First-principles data

Formula; Space group; System; Functional; Remark; Result
Zr2HfSe6; C2/m, no. 12; -; PBE+D3(BJ); -; average volume per atom 24.3 Å3/atom
In2Al3As3Sb2; Cm, no. 8; -; HSE06@PBE; -; calculated energy gap 1.29 eV
ZnSnSSe; P3m1, no. 156; -; revPBE; doubtful; direction-averaged hole mass m_h (harmonic mean) 0.603 m0
BiSrO3; P21/c, no. 14; +4.5% biaxial strain in the (001) plane; r²SCAN; doubtful; direction-averaged hole mass m_h (harmonic mean) 0.952 m0